{"formula": "SiO2", "sg": "I41/amd", "xc": "DFT (PBEsol)", "energy relative to the Pa-3 phase [meV per atom]": -283.8}